YMoN3 (P2_1/m)
functional: r²SCAN
one-dimensional rms displacement of Y atoms at 298 K: 0.069 Å
one-dimensional rms displacement of Mo atoms at 298 K: 0.061 Å
one-dimensional rms displacement of N atoms at 298 K: 0.083 Å

LiCuF4 (P21/c)
functional: r²SCAN
gravimetric heat capacity at constant volume (298 K): 0.833 J/g·K